First-principles data

- tetragonal Si2GeC (P-4m2): DFT-PBE (remark: doubtful: the cell and its end members may not have kept one structure) enthalpy of mixing ΔH_mix from the F-43m end members SiGe and SiC 427.3 meV atom⁻¹